Formula & System & Theory & Shortest distance from the molecule's O to the surface's Ti [Å] & Shortest distance from the molecule's C to the surface's Ti [Å] & Height of the precursor's Ru above the undisturbed layer's top heavy atom [Å] & Net Bader charge of the adsorbed molecule [e] \\
\hline
clean TiN(100) surface & tricarbonyl(2,3-dimethylbutadiene)ruthenium adsorbed on a full inhibitor layer of bis(dimethylamino)dimethylsilane (bound by SiMe2(NMe2)2 → SiC4H12N* + C2H6N*; 1.1 per nm²), less one molecule per cell,, surface cell area 1.78 nm² & r2SCAN+rVV10 & 2.14 & 2.13 & 0.4 & -1.23 \\